First-principles data

ruthenium substituting for molybdenum next to one hydrogen adatom in free-standing monolayer 2H-MoS2 by rev-vdW-DF2 (remark: not checked against measurements) => formation energy when neutral (from hcp Ru, H2 gas and bcc Mo) 3.23 eV
SiH2I2* ⟶ SiH2I* + I* on a 19.1 nm⁻² Ir-precovered, Si-terminated IrSi(011) surface (b < a < c), periodic surface cell of 1.57 square nanometres by RPBE//rev-vdW-DF2 (remark: the surface itself rearranges; the saddle is mainly another motion than the bond's breaking) => ETS − E(gas-phase reactant) -0.11 eV